Calculated properties

[r²SCAN] Ba2CaB6O12 (space group R-3, #148): rms vibrational amplitude of oxygen in the c direction at 298 K = 0.155 Å, root-mean-square displacement of oxygen perpendicular to the c axis at 298 K = 0.087 Å
[r²SCAN] HoIn3 (space group Pm-3m): single-axis rms displacement u_rms (Ho, 0 K) = 0.035 Å, single-axis rms displacement u_rms (In, 0 K) = 0.041 Å
[r²SCAN] ZnBeS2 (space group Pmn21, #31): average on-site harmonic force constant for zinc = 126 N/m, average on-site harmonic force constant for beryllium = 127 N/m, average on-site harmonic force constant for sulfur = 176 N/m
[HSE06 + SOC] ordered Mg0.75Hg0.25Te (space group P-43m, #215), CB electrons: (PF/τ)_max (300 K) = 2.9 ×10¹⁰ W/(m K² s), (PF/τ)_max (600 K) = 8.5 ×10¹⁰ W/(m K² s), (PF/τ)_max (900 K) = 15 ×10¹⁰ W/(m K² s)
[HSE06 + SOC] Ba2GaSbO (space group P21/m): Seebeck coefficient S of the undoped material at 300 K = -324 μV/K, Seebeck coefficient S of the undoped material at 600 K = -183 μV/K, Seebeck coefficient S of the undoped material at 900 K = -131 μV/K
[r2SCAN+rVV10] BaCu2Te2 (space group Pnma), at 300 K: lattice thermal conductivity (κl) along [100] = 0.36 W/mK, b-direction phonon thermal conductivity kph = 0.63 W/mK, lattice thermal conductivity along [001] = 0.49 W/mK [lab value: thermal conductivity = 0.9 W/(m K) (α-BaCu2S2 type, 298 K, without added Cu), thermal conductivity = 2.3 W/(m K) (α-BaCu2S2 type, 300 K, as-prepared, degenerate semiconductor)]
[r²SCAN] Ti3GeO8 (space group C222, #21): mean CLTE (200 K) = 3.4 10⁻⁶/K, mean CLTE (300 K) = 4.8 10⁻⁶/K, mean CLTE (400 K) = 5.6 10⁻⁶/K, mean CLTE (500 K) = 6.0 10⁻⁶/K, mean CLTE (700 K) = 6.5 10⁻⁶/K, mean CLTE (1000 K) = 6.8 10⁻⁶/K
[r²SCAN] Rb2GeSi3O9 (space group P63/m, #176), at 600 K: median mean free path of heat-carrying phonons = 11 nm, median speed of heat-carrying phonons = 3.1 km s⁻¹, τ_median of heat-conducting phonons = 4.3 ps
[r2SCAN and r2SCAN+rVV10] Sr2CaSe3 (space group Immm, #71): clamped-ion dielectric permittivity ε(∞) = 4.85, ionic permittivity = 5.94, index of refraction (n) = 2.20, Δn = 0.002, sub-gap reflectivity R = 0.141, electronic contribution to the polarizability = 23.3 Å³ per formula unit
[r2SCAN+U] ScCrO3 (space group Pnma): specific heat at constant volume at 298 K = 0.630 J/(g K)
[r2SCAN + SOC] HfSe2 (space group R-3m, #166) (remark: The undoped crystal's own electrons and holes change the coefficient by 10 μV/K or more up to 10¹⁸ per cm³ at 600 K and up to 10¹⁹ at 900 K, and the second set's often at heavier doping and lower temperature too. Those values hang on the gap, and on giving electrons and holes the same relaxation time. r2SCAN usually makes a gap too narrow. HSE06 gives these bands a gap of 0.83 eV): intrinsic electrical conductivity in the a direction divided by the relaxation time at 300 K = 0.00014 ×10¹⁸ per Ω m s, intrinsic electrical conductivity in the a direction divided by the relaxation time at 600 K = 0.066 ×10¹⁸ per Ω m s, intrinsic electrical conductivity in the a direction divided by the relaxation time at 900 K = 0.67 ×10¹⁸ per Ω m s, relaxation-time-normalized electrical conductivity of the undoped crystal parallel to the c axis at 300 K = 2.8e-05 ×10¹⁸ per Ω m s, relaxation-time-normalized electrical conductivity of the undoped crystal parallel to the c axis at 600 K = 0.016 ×10¹⁸ per Ω m s, relaxation-time-normalized electrical conductivity of the undoped crystal parallel to the c axis at 900 K = 0.19 ×10¹⁸ per Ω m s
[r²SCAN] Ta3Ni2Si (space group Fd-3m): temperature coefficient of resistivity at 300 K = 0.35 % per K, volume resistivity at 77 K = 49 μΩ·cm, resistivity of a 8 nm nanowire along the most favorable of the three axes at 300 K = 290 μΩ·cm, current-weighted electron mean free path at 300 K = 1.4 nm, Drude momentum relaxation time at 300 K = 7.6 fs, Wiedemann–Franz estimate of κe at T = 300 K = 2.8 W/mK